DFT results

- Mg4Pt15Zn [P4/mmm]: r2SCAN elastic constant (C11) 284 GPa, elastic constant (C12) 173 GPa, elastic constant (C13) 174 GPa, elastic constant (C33) 287 GPa, elastic constant (C44) 111 GPa, elastic constant (C66) 110 GPa
- CuAu₄Si [P-1]: r2SCAN elastic constant (C24) 5.5 GPa, elastic constant (C25) 0.9 GPa, elastic constant (C26) -14.9 GPa, elastic constant (C34) -11.7 GPa, elastic constant (C35) 5.6 GPa, elastic constant (C36) -13.2 GPa